[HSE06+D3] C2H8Cl2N4O2Zn (P-1, No. 2): average volume per atom = 11.4 Å³/atom
[PET-OMat-S (machine-learned potential)] B4MoTi3 (R-3m, No. 166): formation energy per atom = -0.41 eV/atom
[r²SCAN] B2 InPd, biaxially strained by +2.4% in the (110) plane: average volume per atom = 17.9 Å³/atom
[r²SCAN+rVV10] CoCuSn (I4mm, No. 107), under an applied pressure of 8 GPa: density of states within about 0.2 eV of the Fermi energy = 0.543 states/eV per atom, average vF = 4.362 10⁵ m/s, degree of spin polarisation around EF = -31.45 %, max. atomic spin moment ms = 0.918 μ_B
[HSE] Ti3C2O (C2/m): average volume per atom = 9.9 Å³/atom
[LDA] ordered NbS1.5Te0.5, 2D form, uniaxial strain εxx = +1.6%, x ∥ shortest lattice vector (remark: doubtful): WF = 5.94 eV
[PBEsol+SOC] Mn3O4Sr (Cmmm, No. 65): calculated energy band gap = 0.00 eV
[LDA] AlC2RuZr4 (P-6m2, No. 187), under an applied pressure of 12 GPa: calculated energy band gap = 0.00 eV
[r²SCAN] Nb3Ta8 (C2/m, No. 12), under an applied pressure of 4.5 GPa: longest Nb bond length in the first coordination shell = 2.850 angstrom, volume change = -2.178 %
[rVV10] CH3Cl3Sn (Pnma), +1.2% shear strain between [001] and [010] (remark: doubtful): hole conductivity effective mass (directional harmonic mean) = 1.352 m0
[MEAM (force field)] Fe3Ni5 (R-3m): Hill-averaged shear modulus GH = 72.32 GPa, polycrystalline Young's modulus (Hill) = 191.6 GPa, C11 = 308.6 GPa, C12 = 135.3 GPa, C13 = 111.9 GPa, C33 = 302.9 GPa
[rev-vdW-DF2] MoReSe4 (P-6m2, No. 187): total magnetic moment per atom = 0.06 μB/atom
[r²SCAN+D3(BJ)] ClFH4Na6 (C2/m, No. 12): εs = 8.3
[PET-OMat-S+D3(BJ) (machine-learned potential)] AsBrTe (C2/m, No. 12) (remark: without LO-TO splitting): top zone-centre optical mode = 219 cm^-1
[r²SCAN] Ag2Cu4Al (R3m): average volume per atom = 13.8 Å³/atom
[SevenNet-l3i5 (machine-learned potential)] Sc2In3YN6 (P3m1) (remark: without LO-TO splitting): top zone-centre optical mode = 604 cm^-1
[vdW-DF2] Cr4Mo2V3 (P-3m1, No. 164), shear strain of +1.5% between the [1-100] and [11-20] directions: density of states within about 0.2 eV of the Fermi energy = 0.603 states/eV per atom
[PET-MAD-S 1.6 (machine-learned potential)] AgBaCl6 (R-3m, No. 166): incompressibility = 29 GPa
[MACE-MPA-0 (machine-learned potential)] V5RuGe2 (P-4m2), -0.8% uniaxial strain along [100]: strain energy = 0.632 meV per atom, uniaxial stress (tension positive) = -1.914 GPa
[LDA] AgAl2CuIr2 (P4mm, No. 99) (remark: doubtful: it includes the strain energy of another functional's geometry): formation energy per atom = -0.33 eV/atom
[r²SCAN] rhombohedral LaGaO3 (R-3c): electron effective mass = 0.49 m0
[PBEsol+DMFT] BiCrO3 (Pm-3m, No. 221), constrained to the TiBiO3 lattice: largest long-lived d-shell local moment in the paramagnetic state = 2.871 μ_B, largest instantaneous d-shell moment m_inst = 3.021 μ_B
[r²SCAN] Ge2Ni3RuSi2 (Amm2, No. 38), +2% [010] uniaxial strain: density of states within about 0.2 eV of the Fermi energy = 0.176 states/eV per atom, strain energy = 1.358 meV per atom, uniaxial stress (tension positive) = 2.146 GPa
[MS-PBEl] GeMn2Pd3 (P-3m1, No. 164), under an applied pressure of 6 GPa: density of states within about 0.2 eV of the Fermi energy = 0.405 states/eV per atom, degree of spin polarisation around EF = -9.83 %, max. atomic spin moment ms = 4.048 μ_B
[HSE] Pd4Cu3Sn2 (C2/m), -1% biaxial strain in the (100) plane: average volume per atom = 14.9 Å³/atom
[LDA (VWN)] NiRhScSn (F-43m, No. 216): density of states within about 0.2 eV of the Fermi energy = 0.696 states/eV per atom, average vF = 4.271 10⁵ m/s
[r²SCAN+rVV10] MoReS6Sn (P3m1, No. 156): total magnetic moment per atom = 0.09 μB/atom
[HSE] TaW3Mo4Ru4Pt4 (Immm), -4.5% biaxial strain in the (001) plane: density of states within about 0.4 eV of the Fermi energy = 0.506 states/eV per atom, strain energy = 116.9 meV per atom, mean biaxial stress (tension positive) = -30.01 GPa
[SevenNet-l3i5 (machine-learned potential)] ordered Sn0.5625Si0.4375 (P3m1, No. 156): formation energy per atom = 0.18 eV/atom
[DD-r²SCANH] I2SeSr2 (P-3m1, No. 164): calculated energy band gap = 4.69 eV
[HSE] Fe14AlSn (Cmmm) (remark: doubtful): formation energy per atom = -0.03 eV/atom
[GGA-PBEsol] ordered Al0.875Ga0.125P0.25As0.75 (Pmm2, No. 25) (remark: doubtful): hole conductivity effective mass (directional harmonic mean) = 0.252 m0